Computed values

Within r2SCAN, MoW2V in F-43m, no. 216 is found to have an unscreened Drude plasma energy of 7.13 eV, an energy of the lowest-lying plasmon of 10.95 eV, a −ε′/ε″ (633 nm) of 0.06, a solar absorptivity of the opaque material of 36 %, a daylight transmission at 10 nm thickness of 18 % and an average imaginary part of the interband relative permittivity (800–2500 nm) of 33.
Within r2SCAN, Cu3Pt2Pd3 in Immm, no. 71 is found to have an unscreened Drude plasma energy of 5.30 eV, an unscreened plasma energy (minimum over polarisation directions) of 4.68 eV, a −ε′/ε″ (633 nm) of 0.78, a solar absorptivity of the opaque material of 28 %, a daylight transmission at 10 nm thickness of 23 % and a spectral width of the hyperbolic regime of 0.00 eV.
Ni4NbTi4P4 in I4/m, no. 87 was studied in r2SCAN, where its unscreened Drude plasma energy equals 2.77 eV, its unscreened plasma energy (minimum over polarisation directions) equals 2.58 eV, its energy of the lowest-lying plasmon equals 20.76 eV, its solar absorptivity of the opaque material equals 46 %, its daylight transmission at 10 nm thickness equals 25 % and its spectral width of the hyperbolic regime equals 0.00 eV.
Within r2SCAN, RhFe4 in I4/m, no. 87 is found to have an unscreened Drude plasma energy of 5.56 eV, an unscreened plasma energy (minimum over polarisation directions) of 5.48 eV, an energy of the lowest-lying plasmon of 8.90 eV, a −ε′/ε″ (633 nm) of 0.12, a solar absorptivity of the opaque material of 38 % and a daylight transmission at 10 nm thickness of 22 %.
GaPtMgCa in Amm2, no. 38 was studied in r2SCAN, where its unscreened Drude plasma energy equals 4.06 eV, its unscreened plasma energy (minimum over polarisation directions) equals 3.15 eV, its energy of the lowest-lying plasmon equals 11.89 eV, its −ε′/ε″ (633 nm) equals 0.49, its solar absorptivity of the opaque material equals 37 % and its daylight transmission at 10 nm thickness equals 37 %.
MnYC2 in P6_3/mmc, no. 194 was studied in r2SCAN, where its unscreened Drude plasma energy equals 3.12 eV, its unscreened plasma energy (minimum over polarisation directions) equals 2.25 eV, its energy of the lowest-lying plasmon equals 15.38 eV, its solar absorptivity of the opaque material equals 60 %, its daylight transmission at 10 nm thickness equals 48 % and its spectral width of the hyperbolic regime equals 0.00 eV.
Ti5Si3C in P6_3/mcm, no. 193 was studied in r2SCAN, where its unscreened Drude plasma energy equals 3.10 eV, its unscreened plasma energy (minimum over polarisation directions) equals 2.58 eV, its energy of the lowest-lying plasmon equals 18.16 eV, its solar absorptivity of the opaque material equals 47 %, its daylight transmission at 10 nm thickness equals 21 % and its spectral width of the hyperbolic regime equals 0.00 eV.
BiGaAu2 in C2/m, no. 12 was studied in r2SCAN, where its unscreened Drude plasma energy equals 8.24 eV, its unscreened plasma energy (minimum over polarisation directions) equals 7.98 eV, its energy of the lowest-lying plasmon equals 10.44 eV, its −ε′/ε″ (633 nm) equals 1.2, its solar absorptivity of the opaque material equals 19 % and its daylight transmission at 10 nm thickness equals 17 %.
Ni2MgCa2 in Immm, no. 71 was studied in r2SCAN, where its unscreened Drude plasma energy equals 4.38 eV, its unscreened plasma energy (minimum over polarisation directions) equals 3.74 eV, its energy of the lowest-lying plasmon equals 6.86 eV, its −ε′/ε″ (633 nm) equals 0.29, its solar absorptivity of the opaque material equals 39 % and its daylight transmission at 10 nm thickness equals 28 %.
SrPt6Ga12 in R-3m was studied in r2SCAN, where its unscreened Drude plasma energy equals 2.14 eV, its energy of the lowest-lying plasmon equals 15.26 eV, its solar absorptivity of the opaque material equals 41 %, its daylight transmission at 10 nm thickness equals 16 %, its spectral width of the hyperbolic regime equals 0.00 eV and its average imaginary part of the interband relative permittivity (800–2500 nm) equals 36.
Within r2SCAN+rVV10, La3As2Se in Immm, no. 71 is found to have an unscreened Drude plasma energy of 3.69 eV, an unscreened plasma energy (minimum over polarisation directions) of 3.61 eV, an energy of the lowest-lying plasmon of 1.21 eV, a transparency bandwidth above the plasmon resonance of 0.51 eV, a solar absorptivity of the opaque material of 64 % and a daylight transmission at 10 nm thickness of 52 %.
In5PdMg in P4/mmm, no. 123 was studied in r2SCAN, where its unscreened Drude plasma energy equals 7.03 eV, its unscreened plasma energy (minimum over polarisation directions) equals 6.70 eV, its energy of the lowest-lying plasmon equals 11.61 eV, its −ε′/ε″ (633 nm) equals 1.5, its solar absorptivity of the opaque material equals 17 % and its daylight transmission at 10 nm thickness equals 17 %.
Within r2SCAN, AuCu3-type Pd3Sc is found to have an unscreened Drude plasma energy of 4.88 eV, an energy of the lowest-lying plasmon of 8.90 eV, a solar absorptivity of the opaque material of 46 %, a daylight transmission at 10 nm thickness of 11 % and an average imaginary part of the interband relative permittivity (800–2500 nm) of 9.4.
SrPd2Sb in Pnma was studied in r2SCAN, where its unscreened Drude plasma energy equals 2.53 eV, its unscreened plasma energy (minimum over polarisation directions) equals 2.08 eV, its energy of the lowest-lying plasmon equals 11.32 eV, its solar absorptivity of the opaque material equals 53 %, its daylight transmission at 10 nm thickness equals 25 % and its spectral width of the hyperbolic regime equals 0.00 eV.
Within r2SCAN, ordered La3Sn0.5Ge0.5 in P4/mmm, no. 123 is found to have an unscreened Drude plasma energy of 4.14 eV, an unscreened plasma energy (minimum over polarisation directions) of 4.06 eV, an energy of the lowest-lying plasmon of 10.24 eV, a −ε′/ε″ (633 nm) of 0.26, a solar absorptivity of the opaque material of 36 % and a daylight transmission at 10 nm thickness of 24 %.
Zn5AgCu4 in P4/mmm, no. 123 was studied in r2SCAN, where its unscreened Drude plasma energy equals 9.06 eV, its unscreened plasma energy (minimum over polarisation directions) equals 8.29 eV, its energy of the lowest-lying plasmon equals 12.70 eV, its −ε′/ε″ (633 nm) equals 9.9, its solar absorptivity of the opaque material equals 17 % and its daylight transmission at 10 nm thickness equals 65 %.